DFT results

Crystal	Space group	Method	Result
Zr57O23	P321	r²SCAN	density 6.76 g/cm³; energy above competing phases 31 meV/atom; cohesive energy 6.57 eV/atom; states at Fermi level 0.37 per eV per atom
Mn2AlTe4	Pnma	r²SCAN	density 5.37 g/cm³; energy above competing phases 38 meV/atom; cohesive energy 3.25 eV/atom; states at Fermi level 0.35 per eV per atom
V$_{2}$CaO$_{5}$	Pmmn	r²SCAN	density 3.70 g/cm³; energy above competing phases -13 meV/atom; cohesive energy 6.12 eV/atom
TiMgCu$_{2}$Te$_{4}$	P$\bar{4}$2m	r2SCAN+rVV10	density 5.16 g/cm³; energy above competing phases 159 meV/atom; cohesive energy 3.59 eV/atom
TiTm$_{2}$O$_{5}$	C2/c	HSE06	density 6.98 g/cm³; energy above competing phases 59 meV/atom
ordered SrTe$_{0.5}$Se$_{0.5}$	R$\bar{3}$m	r²SCAN	density 4.64 g/cm³; energy above competing phases 17 meV/atom; cohesive energy 4.29 eV/atom
Ga$_{2}$Ni$_{9}$Fe	P$\bar{3}$m1	r²SCAN	density 9.10 g/cm³; energy above competing phases 7 meV/atom; cohesive energy 4.58 eV/atom; states at Fermi level 0.46 per eV per atom
Ca4P2I	R-3m	r2SCAN+rVV10	density 2.60 g/cm³; energy above competing phases 64 meV/atom; cohesive energy 3.85 eV/atom; states at Fermi level 0.18 per eV per atom
WSn$_{15}$Ti$_{8}$O$_{48}$	Cmm2	HSE06	density 6.28 g/cm³; energy above competing phases 49 meV/atom
V$_{2}$Mg$_{4}$O$_{9}$	P$\bar{3}$c1	r²SCAN	density 3.83 g/cm³; energy above competing phases 70 meV/atom; cohesive energy 5.57 eV/atom
SnPbCa$_{2}$Si$_{2}$O$_{10}$	P$\bar{1}$	r²SCAN	density 5.11 g/cm³; energy above competing phases 13 meV/atom; cohesive energy 5.57 eV/atom
SrPtTe	P213	r²SCAN	density 8.09 g/cm³; energy above competing phases 285 meV/atom; cohesive energy 4.34 eV/atom